Computed values

BEEF-vdW on rescaled rev-vdW-DF2 geometries run on Pd substituted for one Si atom in the top plane of the Si-terminated hexagonal MoSi₂(101̄1) surface (remark: the same calculation in rev-vdW-DF2 missed its lab check on pure metals) finished: ΔE_sub (Pd from Pd(s), Si to Si(s)) = 0.31 eV, segregation energy ΔE_seg referenced to a like site 4.5 Å beneath the surface (negative values favour this site) = -1.22 eV
HSE06 (relaxed in HSE06) run on interstitial O₂ in amorphous Ga-Zn-O (Ga:Zn = 5:1), mean over sites beside voids (remark: a learned potential made the glass; not checked against measurements, and a related check on crystals missed) finished: correlation energy U = 0.23 eV
HSE06 on r²SCAN geometries run on amorphous In-Ga-Zn oxide (In:Ga:Zn = 2:1:2), Zn atom (bonded to 4 O; 3.64 Å from the defect) at an O vacancy with one H 2.1 Å away (charge -1; as H on metal; the missing O was bonded to 3 In and 1 Zn; the metals nearest to the vacant site are Zn at 1.7 Å, In at 1.7 Å, In at 2.1 Å, In at 2.6 Å and Zn at 3.6 Å) (remark: such values missed their lab check; a learned potential made the glass; it may ionize in a larger cell; metals trap two of the electrons, and in HSE06 such forms are almost never as stable as charge +1) finished: ⁶⁷Zn quadrupole coupling C_Q (eQV_zz/h) = 18.7 MHz
r²SCAN run on amorphous In-Ga oxide (In:Ga = 1:1), Ga atom (bonded to 4 O at 1.85 to 1.89 Å), defect-free, quenched sample 7 (remark: such values missed their lab check; a learned potential made the glass) finished: quadrupole interaction constant C_Q of the ⁷¹Ga nucleus = -10.4 MHz, electric-field-gradient (EFG) asymmetry η = 0.85
HSE06 on r²SCAN geometries run on amorphous form of In₂O₃, O atom (bonded to 3 In; 3.30 Å from the defect) at an O vacancy (charge 0; the missing O was bonded to 4 In; nearest metals In at 1.9 Å, In at 2.0 Å, In at 2.4 Å, In at 2.5 Å and In at 3.6 Å) (remark: such values missed their lab check; a learned potential made the glass; it may ionize in a larger cell) finished: ¹⁷O NMR quadrupolar coupling parameter C_Q = 6.14 MHz
GGA-PBEsol run on Nb (Im3̄m, cubic), sulfur interstitial at an edge dislocation with Burgers vector b = 1/2⟨111⟩, b = 1/2⟨111⟩, line direction ⟨112⟩, slip plane (110), defect spacing of 8.0 Å along the line finished: bulk value of the shortest S bond length = 2.25 angstrom, Löwdin atomic charge on S (bulk) = 0.23 e
optB88-vdW//rev-vdW-DF2 run on NiCp(NO) adsorbed on Si-terminated NiSi2(111) precovered with 7.8 Cl per nm², cell cross-section 1.15 nm^2 (remark: the same calculation in rev-vdW-DF2 missed its lab check on clean surfaces; an adsorbed state may be short-lived; it binds differently on the clean surface) finished: coverage-induced change in adsorption energy from the clean surface (positive if weaker) = 1.26 eV
ωB97M-V//ωB97X-D3(BJ) run on the gas-phase dissociation Cu(nacnac)(NCMe)⁺ (rearranged) → Cu(NCMe)⁺ + nacnac, NCMe: acetonitrile, nacnac: N,N'-dimethyl-2,4-pentanediiminato (remark: not checked against measurements) finished: D(0 K) = 3.46 eV
r²SCAN run on amorphous mixed oxide of indium, gallium and zinc in the atomic proportions 3:1:1, O atom (bonded to 3 In and 1 Zn at 1.96 to 2.24 Å), no defects, quench #7 (remark: such values missed their lab check; a learned potential made the glass) finished: ¹⁷O NMR quadrupolar coupling parameter C_Q = -1.93 MHz, electric-field-gradient (EFG) asymmetry η = 0.77
ωB97M-V/SMD//B3LYP-D4 with 12 explicit outer waters run on conversion of [Hf(OH)₂(H₂O)₆]²⁺ to [Hf(C₆H₅O₃)(OH)(H₂O)₄]²⁺ in water with uptake of one C₆H₆O₃ and loss of 3 H₂O, ligand, in any protonation state: maltolate (remark: not checked against measurements, and ωB97M-V/SMD's mean absolute error on binding constants is 2.5 log units) finished: logarithmic equilibrium constant log K at 25 °C = 10.4, standard reaction Gibbs energy at 25 °C = -59.6 kJ/mol
GGA-PBEsol run on Zn_4/SiO₂(101) (α-cristobalite, 2.4 OSiMe3 nm⁻², 2.4 OH nm⁻²), putative global minimum, unreacted with the surface (remark: the same calculation in r2SCAN+rVV10 missed its lab check; an atom lies within the surface; may include a change of the surface itself; includes the cost of raising sunken adatoms to the surface) finished: detachment energy of one atom to an isolated adatom = 0.83 eV
HISS run on Si vacancy with added 4 H near the interface of pseudomorphic Si0.75Ge0.25 on Si(001), 3.4 Å from interface 1 on the Si₀.₇₅Ge₀.₂₅ side (remark: one site in one model; not checked against measurements) finished: binding energy vs. 4 free H atoms (bound if > 0), Fermi energy at the valence-band maximum of Si₀.₇₅Ge₀.₂₅ = 12.60 eV, binding energy relative to 4 free H atoms (positive if bound), Fermi level at the CBM of Si₀.₇₅Ge₀.₂₅ = 11.52 eV
optB86b-vdW on r²SCAN geometries run on ZrC (Fm3̄m, cubic), vacancy-mediated migration of Mo, substitutional on the Zr site, paired with V_Zr (remark: the same calculation in r2SCAN missed its lab check; a lower path may be missing) finished: Q at fixed vacancy concentration = 4.88 eV
r²SCAN on r²SCAN+rVV10 geometries run on Si_In-substituted γ-InSe (R3m) at an Si fraction of 2% on the In site, 3.4×10²⁰ cm⁻³, bulk layered crystal, periodic array of neutral dopants, site beside 3 Se and 1 In (in its layer's lower half, along z), at the undoped r2SCAN+rVV10 lattice, site symmetry 3m (remark: the same calculation in HSE06 missed its lab check; another form is close in energy, and other methods may prefer it) finished: Δm*_opt/m*_opt due to SOC (rigid-band undoped host, same electron count) = 0.0 %
r²SCAN run on RuSi (Pm-3m), Sc migration by the vacancy mechanism, on Ru's site, paired with a vacancy of Ru finished: Bader atomic charge of scandium in the transition-state configuration = 1.46 e, Sc magnetic moment at the saddle point = 0 Bohr magnetons, transition-state relaxation volume = 12.7 Å3, closest Sc-Si contact in the saddle-point configuration = 2.64 angstrom, closest Sc-Ru contact in the saddle-point configuration = 2.73 angstrom
ωB97M-V/C-PCM//B3LYP-D4 run on Si-O bond breaking by H2O, with assistance from H₃PO₄, in the water-solvated SiF₃-OSiF₃ cluster model of SiO₂, 3 additional explicit water molecules, 1 M etchant, associative mechanism (remark: this method missed its lab check) finished: free energy of the pre-reaction complex with respect to the isolated reactants at 25 °C = 37.9 kJ/mol, G(TS1) − G(separated reactants) for Si–O formation at 25 °C = 40.7 kJ/mol, G_rel of the 1st intermediate (adduct, T = 25 °C, referenced to separated reactants) = 9.5 kJ/mol, second-intermediate free energy referenced to the free reactants (adduct, 25 °C) = 12.0 kJ/mol, relative Gibbs energy of TS3 (Si-O scission and H transfer, 25 °C, separated reactants = 0) = 25.0 kJ/mol, Gibbs energy ΔG of the post-reactive complex relative to the reactants at infinite separation (25 °C) = 20.0 kJ/mol